Task: estimate the DFT-PBEsol result for Al₅GaSbAs₅ (P3m1).
Answer: cell volume per atom 24 Å³ per atom

Task: estimate the LAK result for GaAlMg₂Li₂O₆ (C2) (remark: doubtful: it includes the strain energy of another functional's geometry).
Answer: heat of formation -2.7 eV/atom